[r²SCAN ΔSCF] InGaZnO4 (amorphous), Ga atom (neighbours O at 1.86, 1.89, 1.92, 1.93 and 2.00 Å; nearest metal In at 2.94 Å), defect-free, melt-quenched sample 7 (remark: not checked against measurements; a learned potential made the glass): XPS chemical shift ΔEb of the Ga 2p level relative to its mean in the defect-free film = -0.26 eV